Sc2Te3 (No. 166), two-dimensional crystal, 3-layer slab
functional: MACE-MPA-0+D3(BJ) (machine-learned potential)
cleaving energy: 0.4 J/m2

RhTiCl6 (No. 5), two-dimensional crystal, 2-layer slab
functional: PBE+D3(BJ)
cleaving energy: 0.2 J/m2

MoWS4 (No. 51), two-dimensional crystal, 2-layer slab
functional: rev-vdW-DF2
cleaving energy: 0.4 J/m2

ZrTiPTe2 (No. 12), two-dimensional crystal, 2-layer slab
functional: PBE+D3(BJ)
cleaving energy: 0.6 J/m2

SnO (No. 31), two-dimensional crystal, 2-layer slab
functional: PBE+D3(BJ)
cleaving energy: 0.4 J/m2

ZrNBr (Pmmn), sheet, 3 layers
functional: r2SCAN+D3(BJ)
cleaving energy: 0.2 J/m2

α-PbO, two-dimensional crystal, 3-layer slab
functional: rev-vdW-DF2
cleaving energy: 0.3 J/m2

2H-NbS2, two-dimensional crystal, 1-layer-thick film
functional: LDA
cleaving energy: 0.3 J/m2

r-BN (No. 160), two-dimensional crystal, 2-layer slab
functional: rev-vdW-DF2
cleaving energy: 0.4 J/m2

AlBiS3 (No. 156), two-dimensional crystal, 3-layer slab
functional: LDA
cleaving energy: 0.3 J/m2

CuI (No. 156), two-dimensional crystal, 2-layer slab
functional: PBE+D3(BJ)
cleaving energy: 0.3 J/m2

NbS2Br2 (No. 2), two-dimensional crystal, 2-layer slab
functional: r2SCAN+D3(BJ)
cleaving energy: 0.3 J/m2

MoYSe3 (No. 156), two-dimensional crystal, 1-layer-thick film
functional: LDA
cleaving energy: 0.3 J/m2

Mg2ZnCl6 (C2/m), sheet, 2 layers
functional: PBE+D3(BJ)
cleaving energy: 0.2 J/m2

GaInS2 (No. 160), two-dimensional crystal, 3-layer slab
functional: PBEsol+D3
cleaving energy: 0.3 J/m2

Re3S4Cl (No. 2), two-dimensional crystal, 2-layer slab
functional: PBE+D3(BJ)
cleaving energy: 0.4 J/m2

Cu2SO4 (No. 70), two-dimensional crystal, 2-layer slab
functional: PET-OMat-S+D3(BJ) (machine-learned potential)
cleaving energy: 0.6 J/m2

3R-MoSe2 (R3m), sheet, 3 layers
functional: MACE-MPA-0+D3(BJ) (machine-learned potential)
cleaving energy: 0.5 J/m2

Mo2S3Se (No. 10), two-dimensional crystal, 1-layer-thick film
functional: PBE+D3(BJ)
cleaving energy: 0.5 J/m2

Bi3SbTe6 (No. 8), two-dimensional crystal, 1-layer-thick film
functional: PBE+D4
cleaving energy: 0.5 J/m2

In2TeSe (No. 160), two-dimensional crystal, 1-layer-thick film
functional: PBE+D3(BJ)
cleaving energy: 0.3 J/m2

MoSeTe (No. 51), two-dimensional crystal, 2-layer slab
functional: PET-OMAD-S+D3(BJ) (machine-learned potential)
cleaving energy: 1.0 J/m2

GaInSSe (No. 186), two-dimensional crystal, 2-layer slab
functional: LDA
cleaving energy: 0.2 J/m2

ReAg2Cl6 (R-3), sheet, 2 layers
functional: rev-vdW-DF2
cleaving energy: 0.3 J/m2

MnSnH3 (Cmcm), sheet, 1 layer
functional: PBE+D3(BJ)
cleaving energy: 0.6 J/m2

BP (No. 194), two-dimensional crystal, 3-layer slab
functional: vdW-DF-C09
cleaving energy: 0.5 J/m2

ScSbSeTe2 (Cm), sheet, 1 layer
functional: PET-OMat-S+D3(BJ) (machine-learned potential)
cleaving energy: 0.4 J/m2

TiZrS6 (No. 6), two-dimensional crystal, 1-layer-thick film
functional: PBE+D3(BJ)
cleaving energy: 0.4 J/m2

Bi4S3Se3 (No. 12), two-dimensional crystal, 1-layer-thick film
functional: PBE+D3(BJ)
cleaving energy: 0.4 J/m2

2H-WTe2, two-dimensional crystal, 3-layer slab
functional: rev-vdW-DF2
cleaving energy: 0.4 J/m2

SnHfS4 (No. 10), two-dimensional crystal, 1-layer-thick film
functional: r2SCAN+D3(BJ)
cleaving energy: 0.3 J/m2

NbSe2 (No. 194), two-dimensional crystal, 3-layer slab
functional: PBE+D3(BJ)
cleaving energy: 0.7 J/m2